{"compound": "the aqueous cleavage of the Si-O bond of Si(OPO(OH)2)(OSiH3)2-OSiH3 (a cluster model of SiO2) by HF", "system": "3 further explicit waters, etchant at 1 mol/L, associative path", "method": "ωB97M-V/SMD//B3LYP-D4", "remark": "this method missed its lab check", "Gibbs energy of the reactant complex relative to the separated reactants (25 °C) [kJ/mol]": -2.6, "Gibbs energy of the first transition state relative to the separated reactants (Si-F forms and H transfer, 25 °C) [kJ/mol]": 31.4, "Gibbs energy of the first intermediate relative to the separated reactants (adduct, 25 °C) [kJ/mol]": 8.4, "Gibbs energy of the second transition state relative to the separated reactants (H transfer, 25 °C) [kJ/mol]": 19.1, "Gibbs energy of the second intermediate relative to the separated reactants (adduct, 25 °C) [kJ/mol]": 17.8, "Gibbs energy of the third transition state relative to the separated reactants (Si-O breaks, 25 °C) [kJ/mol]": 23.2}
{"compound": "aqueous wet-etch step in which NH3 breaks the Si-Cl bond of Si(SiH3)3-Cl (a cluster model for silicon previously etched with a halogen)", "system": "3 further explicit waters, etchant at 1 mol/L, associative path", "method": "ωB97M-V/SMD//B3LYP-D4", "remark": "this method missed its lab check", "Gibbs energy of the reactant complex relative to the separated reactants (25 °C) [kJ/mol]": 23.9, "Gibbs energy of the first transition state relative to the separated reactants (Si-N forms, 25 °C) [kJ/mol]": 37.1, "Gibbs energy of the intermediate relative to the separated reactants (adduct, 25 °C) [kJ/mol]": 2.2}
{"compound": "the aqueous cleavage of the Si-N bond of Si(NH2)-NH at a corner of the cage Si4(NH)6, whose other corners bear H (a cluster model of silicon nitride) by HF", "system": "3 further explicit waters, etchant at 1 mol/L, direct path with no adduct", "method": "PBE0-D3(BJ)/SMD//B3LYP-D4", "remark": "this method missed its lab check", "Gibbs energy of the reactant complex relative to the separated reactants (25 °C) [kJ/mol]": -1.6, "Gibbs energy of the transition state relative to the separated reactants (Si-F forms and Si-N breaks, 25 °C) [kJ/mol]": 12.3, "Gibbs energy of the product complex relative to the separated reactants (25 °C) [kJ/mol]": -104.0}
{"compound": "the aqueous cleavage of the Si-N bond of SiCl(OH)2-NHSiH3 (a cluster model of nitride with leftover Cl) by HF with H3O⁺", "system": "3 further explicit waters, etchant at 1 mol/L, its parts already together, associative path", "method": "LC-ωPBE-D3(BJ)/SMD//B3LYP-D4", "remark": "this method missed its lab check", "Gibbs energy of the reactant complex relative to the separated reactants (25 °C) [kJ/mol]": 21.9, "Gibbs energy of the first transition state relative to the separated reactants (Si-F forms, 25 °C) [kJ/mol]": 47.9, "Gibbs energy of the intermediate relative to the separated reactants (adduct, 25 °C) [kJ/mol]": -23.1, "Gibbs energy of the second transition state relative to the separated reactants (Si-N breaks, 25 °C) [kJ/mol]": 11.4, "Gibbs energy of the product complex relative to the separated reactants (25 °C) [kJ/mol]": -55.6}
{"compound": "the aqueous oxidation of the Si-H bond of Si-H on the dimer of a nine-atom cage cut from Si(100) and capped with H (a cluster model of silicon) by HO2⁻", "system": "3 further explicit waters, etchant at 1 mol/L, multistep oxidation", "method": "ωB97M-V/SMD//B3LYP-D4", "remark": "this method missed its lab check", "Gibbs energy of the reactant complex relative to the separated reactants (25 °C) [kJ/mol]": 15.7, "Gibbs energy of the first transition state relative to the separated reactants (Si-O forms, 25 °C) [kJ/mol]": 29.3, "Gibbs energy of the intermediate relative to the separated reactants (adduct, 25 °C) [kJ/mol]": 14.9, "Gibbs energy of the product complex relative to the separated reactants (25 °C) [kJ/mol]": -409.0}
{"compound": "the aqueous cleavage of the P-O bond of PO(OH)2-OPO(OH)2 (a cluster model of phosphosilicate glass) by water", "system": "3 further explicit waters, in pure water, direct path with no adduct", "method": "LC-ωPBE-D3(BJ)/SMD//B3LYP-D4", "remark": "this method missed its lab check", "Gibbs energy of the reactant complex relative to the separated reactants (25 °C) [kJ/mol]": -42.5, "Gibbs energy of the transition state relative to the separated reactants (P-O forms, P-O breaks and 3 H transfers, 25 °C) [kJ/mol]": 59.4, "Gibbs energy of the product complex relative to the separated reactants (25 °C) [kJ/mol]": -67.7}
{"compound": "H3O⁺-mediated Hf–O bond hydrolysis in Hf(OH)3–OHf(OH)3 (HfO2 cluster model) in aqueous solution", "system": "1 further explicit water, etchant at 1 mol/L, hydrolysis", "method": "ωB97M-V/C-PCM//B3LYP-D4", "remark": "this method missed its lab check; includes the metal's uptake of water; the metal may hold too few waters; with so few waters the separated reactants lie too high, so the etchant seems too reactive; forms with a further bridge, which can be much lower, were left out", "Gibbs energy of the reactant complex relative to the separated reactants (25 °C) [kJ/mol]": -108.0, "Gibbs energy of the transition state relative to the separated reactants (Hf-O breaks, 25 °C) [kJ/mol]": -29.7, "Gibbs energy of the product complex relative to the separated reactants (25 °C) [kJ/mol]": -26.5}
{"compound": "aqueous-phase scission of the silicon–oxygen bond in Si(OH)3-OSiH3 (a molecular model for SiO2) by H2SO4", "system": "3 further explicit waters, etchant at 1 mol/L, its parts already together, associative path", "method": "PBE0-D3(BJ)/SMD//B3LYP-D4", "remark": "this method missed its lab check", "Gibbs energy of the reactant complex relative to the separated reactants (25 °C) [kJ/mol]": 7.2, "Gibbs energy of the intermediate relative to the separated reactants (adduct, 25 °C) [kJ/mol]": 64.1, "Gibbs energy of the second transition state relative to the separated reactants (Si-O breaks, 25 °C) [kJ/mol]": 69.2, "Gibbs energy of the product complex relative to the separated reactants (25 °C) [kJ/mol]": 32.9}
{"compound": "aqueous oxidation of the Ge-Ge bond of GeH(SiH3)2-GeH3 (a cluster model of SiGe) by peracetic acid", "system": "3 further explicit waters, etchant at 1 mol/L, one-step oxidation", "method": "r2SCAN-D4/SMD//B3LYP-D4", "remark": "this method missed its lab check", "Gibbs energy of the reactant complex relative to the separated reactants (25 °C) [kJ/mol]": 22.4, "Gibbs energy of the transition state relative to the separated reactants (2 Ge-O bonds form, Ge-Ge breaks and O-O breaks, 25 °C) [kJ/mol]": 98.5, "Gibbs energy of the product complex relative to the separated reactants (25 °C) [kJ/mol]": -310.6}
{"compound": "rupture of the Si–N linkage upon HF2⁻ attack on SiF3–NHSi(OH)3 (a molecular model of silicon nitride) in aqueous media", "system": "3 further explicit waters, etchant at 1 mol/L, associative path", "method": "ωB97M-V/C-PCM//B3LYP-D4", "remark": "this method missed its lab check", "Gibbs energy of the reactant complex relative to the separated reactants (25 °C) [kJ/mol]": 9.1, "Gibbs energy of the first intermediate relative to the separated reactants (adduct, 25 °C) [kJ/mol]": -23.6, "Gibbs energy of the second transition state relative to the separated reactants (H transfer, 25 °C) [kJ/mol]": 6.1, "Gibbs energy of the second intermediate relative to the separated reactants (adduct, 25 °C) [kJ/mol]": -21.1, "Gibbs energy of the third transition state relative to the separated reactants (Si-O forms, 25 °C) [kJ/mol]": -10.2, "Gibbs energy of the third intermediate relative to the separated reactants (adduct, 25 °C) [kJ/mol]": -59.5}
{"compound": "wet-etch step in which F⁻(aq) cleaves the Si-O bond of Si(OH)3-OB(OH)2 (model cluster for borosilicate glass)", "system": "3 further explicit waters, etchant at 1 mol/L, associative path", "method": "ωB97M-V/C-PCM//B3LYP-D4", "remark": "this method missed its lab check", "Gibbs energy of the reactant complex relative to the separated reactants (25 °C) [kJ/mol]": -1.5, "Gibbs energy of the first transition state relative to the separated reactants (Si-F forms, 25 °C) [kJ/mol]": 25.5, "Gibbs energy of the intermediate relative to the separated reactants (adduct, 25 °C) [kJ/mol]": -1.1, "Gibbs energy of the second transition state relative to the separated reactants (Si-O breaks, 25 °C) [kJ/mol]": 39.7, "Gibbs energy of the product complex relative to the separated reactants (25 °C) [kJ/mol]": 9.5}
{"compound": "H3O⁺-mediated Si–O bond hydrolysis in Si(OH)2F–OSiH3 (SiO2 cluster model) in aqueous solution", "system": "6 further explicit waters, etchant at 1 mol/L, associative path", "method": "ωB97M-V/C-PCM//B3LYP-D4", "remark": "this method missed its lab check; probably too high, as the hydronium must stay beside the bond", "Gibbs energy of the reactant complex relative to the separated reactants (25 °C) [kJ/mol]": 23.3, "Gibbs energy of the first transition state relative to the separated reactants (Si-O forms, 25 °C) [kJ/mol]": 55.9, "Gibbs energy of the first intermediate relative to the separated reactants (adduct, 25 °C) [kJ/mol]": 45.7, "Gibbs energy of the second intermediate relative to the separated reactants (adduct, 25 °C) [kJ/mol]": 79.6, "Gibbs energy of the third intermediate relative to the separated reactants (adduct, 25 °C) [kJ/mol]": 70.2, "Gibbs energy of the fourth transition state relative to the separated reactants (Si-O breaks, 25 °C) [kJ/mol]": 69.3}
{"compound": "aqueous-phase scission of the silicon–oxygen bond in Si(OSiH3)(OH)2-OH (a molecular model for SiO2) by HF", "system": "3 further explicit waters, etchant at 1 mol/L, associative path", "method": "ωB97M-V/SMD//B3LYP-D4", "remark": "this method missed its lab check", "Gibbs energy of the reactant complex relative to the separated reactants (25 °C) [kJ/mol]": 18.0, "Gibbs energy of the first transition state relative to the separated reactants (Si-F forms and 2 H transfers, 25 °C) [kJ/mol]": 54.9, "Gibbs energy of the first intermediate relative to the separated reactants (adduct, 25 °C) [kJ/mol]": 42.4, "Gibbs energy of the second transition state relative to the separated reactants (H transfer, 25 °C) [kJ/mol]": 46.4, "Gibbs energy of the second intermediate relative to the separated reactants (adduct, 25 °C) [kJ/mol]": 16.2, "Gibbs energy of the third intermediate relative to the separated reactants (adduct, 25 °C) [kJ/mol]": 18.1}
{"compound": "rupture of the Si–N linkage of Si(NHSiH3)3–NH2 (a molecular model of silicon nitride) by HF and H3O⁺ acting together in water", "system": "3 further explicit waters, etchant at 1 mol/L, its parts already together, associative path", "method": "LC-ωPBE-D3(BJ)/SMD//B3LYP-D4", "remark": "this method missed its lab check", "Gibbs energy of the reactant complex relative to the separated reactants (25 °C) [kJ/mol]": -33.1, "Gibbs energy of the first transition state relative to the separated reactants (Si-F forms and 2 H transfers, 25 °C) [kJ/mol]": -4.4, "Gibbs energy of the first intermediate relative to the separated reactants (adduct, 25 °C) [kJ/mol]": -54.2, "Gibbs energy of the second transition state relative to the separated reactants (H transfer, 25 °C) [kJ/mol]": -52.3, "Gibbs energy of the second intermediate relative to the separated reactants (adduct, 25 °C) [kJ/mol]": -74.7, "Gibbs energy of the third transition state relative to the separated reactants (Si-N breaks, 25 °C) [kJ/mol]": -28.5}
{"compound": "the aqueous cleavage of the Si-O bond of Si(OH)-O at a bridgehead of the cage Si(OSiH2O)3SiH (a cluster model of SiO2) by HF2⁻", "system": "3 further explicit waters, etchant at 1 mol/L, associative path", "method": "ωB97M-V/SMD//B3LYP-D4", "remark": "this method missed its lab check", "Gibbs energy of the reactant complex relative to the separated reactants (25 °C) [kJ/mol]": 16.8, "Gibbs energy of the first transition state relative to the separated reactants (Si-F forms, 25 °C) [kJ/mol]": 41.2, "Gibbs energy of the intermediate relative to the separated reactants (adduct, 25 °C) [kJ/mol]": 30.1, "Gibbs energy of the second transition state relative to the separated reactants (Si-O breaks and H transfer, 25 °C) [kJ/mol]": 35.7, "Gibbs energy of the product complex relative to the separated reactants (25 °C) [kJ/mol]": 6.9}
{"compound": "aqueous cleavage of the Hf-O bond of Hf(OH)3-OAl(OH)2(H2O) (a cluster model of doped or mixed HfO2) by HF", "system": "3 further explicit waters, etchant at 1 mol/L, a path on which the metal first binds the new group", "method": "ωB97M-V/C-PCM//B3LYP-D4", "remark": "this method missed its lab check; includes the metal's uptake of water; the metal may hold too few waters; forms with a further bridge, which can be much lower, were left out", "Gibbs energy of the reactant complex relative to the separated reactants (25 °C) [kJ/mol]": -108.4, "Gibbs energy of the first transition state relative to the separated reactants (Hf-F forms, 25 °C) [kJ/mol]": -65.1, "Gibbs energy of the intermediate relative to the separated reactants (with the bond whole and a new group other than water on the metal, 25 °C) [kJ/mol]": -152.1, "Gibbs energy of the second transition state relative to the separated reactants (Hf-O breaks, 25 °C) [kJ/mol]": -91.2, "Gibbs energy of the product complex relative to the separated reactants (25 °C) [kJ/mol]": -147.3}
{"compound": "OH⁻-induced B–O cleavage of the anionic cluster [B(OH)3-OSiH3]⁻ (a borosilicate glass model) in water", "system": "3 further explicit waters, etchant at 1 mol/L, dissociative path", "method": "ωB97M-V/C-PCM//B3LYP-D4", "remark": "this method missed its lab check; continuum solvation is poor at so high a charge", "Gibbs energy of the reactant complex relative to the separated reactants (25 °C) [kJ/mol]": 29.4, "Gibbs energy of the first transition state relative to the separated reactants (B-O breaks, 25 °C) [kJ/mol]": 52.7, "Gibbs energy of the intermediate relative to the separated reactants (with the bond broken and nothing in its place, 25 °C) [kJ/mol]": 18.2, "Gibbs energy of the second transition state relative to the separated reactants (B-O forms, 25 °C) [kJ/mol]": 56.7, "Gibbs energy of the product complex relative to the separated reactants (25 °C) [kJ/mol]": 4.6}
{"compound": "aqueous cleavage of the Sn-O bond of Sn(OH)3-OZn(OH)(H2O)2 (a cluster model of an oxide of In, Ga, Zn or Sn, such as IGZO or ITO) by H2O2 (keeping its O-O bond)", "system": "3 further explicit waters, etchant at 1 mol/L, a path on which the metal first binds the new group", "method": "LC-ωPBE-D3(BJ)/SMD//B3LYP-D4", "remark": "this method missed its lab check; includes the metal's uptake of water; the metal may hold too few waters; forms with a further bridge, which can be much lower, were left out", "Gibbs energy of the reactant complex relative to the separated reactants (25 °C) [kJ/mol]": -87.8, "Gibbs energy of the first transition state relative to the separated reactants (Sn-O forms and H transfer, 25 °C) [kJ/mol]": -51.1, "Gibbs energy of the first intermediate relative to the separated reactants (with the bond whole and a new group other than water on the metal, 25 °C) [kJ/mol]": -97.4, "Gibbs energy of the second transition state relative to the separated reactants (2 H transfers, 25 °C) [kJ/mol]": -43.0, "Gibbs energy of the second intermediate relative to the separated reactants (with the bond whole and a new group other than water on the metal, 25 °C) [kJ/mol]": -48.4, "Gibbs energy of the third transition state relative to the separated reactants (Sn-O breaks, 25 °C) [kJ/mol]": -44.2}
{"compound": "Ge–Si hydrolysis (cluster: GeH(GeH3)2-SiH3, model for: SiGe, reagent and solvent: water)", "system": "3 further explicit waters, in pure water, direct path with no adduct", "method": "ωB97M-V/SMD//B3LYP-D4", "remark": "this method missed its lab check", "Gibbs energy of the reactant complex relative to the separated reactants (25 °C) [kJ/mol]": 20.0, "Gibbs energy of the first transition state relative to the separated reactants (Ge-O forms and Ge-Si breaks, 25 °C) [kJ/mol]": 201.9, "Gibbs energy of the intermediate relative to the separated reactants (with the bond broken and a new group on the center, 25 °C) [kJ/mol]": 185.3, "Gibbs energy of the product complex relative to the separated reactants (25 °C) [kJ/mol]": 28.9}
{"compound": "the aqueous cleavage of the Si-O bond of SiF3-OAs(OH)2 (a cluster model of arsenic-doped oxide) by F⁻", "system": "3 further explicit waters, etchant at 1 mol/L, associative path", "method": "PBE0-D3(BJ)/SMD//B3LYP-D4", "remark": "this method missed its lab check", "Gibbs energy of the reactant complex relative to the separated reactants (25 °C) [kJ/mol]": 16.6, "Gibbs energy of the first transition state relative to the separated reactants (Si-F forms, 25 °C) [kJ/mol]": 23.1, "Gibbs energy of the first intermediate relative to the separated reactants (adduct, 25 °C) [kJ/mol]": -27.0, "Gibbs energy of the second transition state relative to the separated reactants (Si-O forms, 25 °C) [kJ/mol]": 1.8, "Gibbs energy of the second intermediate relative to the separated reactants (adduct, 25 °C) [kJ/mol]": -13.2, "Gibbs energy of the third transition state relative to the separated reactants (3 H transfers, 25 °C) [kJ/mol]": 9.2}
{"compound": "the aqueous cleavage of the Si-Ge bond of SiH2(GeH3)-GeH3 (a cluster model of SiGe) by water (helped by H3PO4)", "system": "3 further explicit waters, etchant at 1 mol/L, direct path with no adduct", "method": "PBE0-D3(BJ)/SMD//B3LYP-D4", "remark": "this method missed its lab check", "Gibbs energy of the reactant complex relative to the separated reactants (25 °C) [kJ/mol]": 25.8, "Gibbs energy of the first transition state relative to the separated reactants (Si-O forms and Si-Ge breaks, 25 °C) [kJ/mol]": 134.4, "Gibbs energy of the second transition state relative to the separated reactants (3 H transfers, 25 °C) [kJ/mol]": 127.0, "Gibbs energy of the product complex relative to the separated reactants (25 °C) [kJ/mol]": -5.7}
{"compound": "H3O⁺-mediated Sn–O bond hydrolysis in Sn(OH)3–OSn(OH)3 (SnO2 cluster model) in aqueous solution", "system": "no further explicit waters, etchant at 1 mol/L, hydrolysis", "method": "ωB97M-V/C-PCM//B3LYP-D4", "remark": "this method missed its lab check; includes the metal's uptake of water; the metal may hold too few waters; with so few waters the separated reactants lie too high, so the etchant seems too reactive; forms with a further bridge, which can be much lower, were left out", "Gibbs energy of the reactant complex relative to the separated reactants (25 °C) [kJ/mol]": -73.4, "Gibbs energy of the transition state relative to the separated reactants (Sn-O breaks and H transfer, 25 °C) [kJ/mol]": -14.0, "Gibbs energy of the product complex relative to the separated reactants (25 °C) [kJ/mol]": -4.4}
{"compound": "the aqueous cleavage of the Ge-O bond of Ge(OH)3-OGe(OH)3 (a cluster model of GeO2) by HF with H3O⁺", "system": "3 further explicit waters, etchant at 1 mol/L, its parts already together, associative path", "method": "LC-ωPBE-D3(BJ)/SMD//B3LYP-D4", "remark": "this method missed its lab check", "Gibbs energy of the reactant complex relative to the separated reactants (25 °C) [kJ/mol]": 23.6, "Gibbs energy of the first transition state relative to the separated reactants (Ge-F forms, 25 °C) [kJ/mol]": 39.8, "Gibbs energy of the first intermediate relative to the separated reactants (adduct, 25 °C) [kJ/mol]": 25.4, "Gibbs energy of the second intermediate relative to the separated reactants (adduct, 25 °C) [kJ/mol]": 15.2, "Gibbs energy of the third transition state relative to the separated reactants (Ge-O breaks, 25 °C) [kJ/mol]": 32.0, "Gibbs energy of the product complex relative to the separated reactants (25 °C) [kJ/mol]": 26.6}
{"compound": "Si–H bond cleavage by H2O in the Si(GeH3)3–H cluster model of SiGe in aqueous solution", "system": "3 further explicit waters, in pure water, associative path", "method": "PBE0-D3(BJ)/SMD//B3LYP-D4", "remark": "this method missed its lab check", "Gibbs energy of the reactant complex relative to the separated reactants (25 °C) [kJ/mol]": 20.5, "Gibbs energy of the intermediate relative to the separated reactants (adduct, 25 °C) [kJ/mol]": 112.4, "Gibbs energy of the second transition state relative to the separated reactants (Si-H breaks and 2 H transfers, 25 °C) [kJ/mol]": 130.5, "Gibbs energy of the product complex relative to the separated reactants (25 °C) [kJ/mol]": -19.6}